First-principles data

orthorhombic PrAgGa [Imm2]
functional: DFT-r2SCAN
Pr d partial DOS at E_F: 0.96 per eV per Pr atom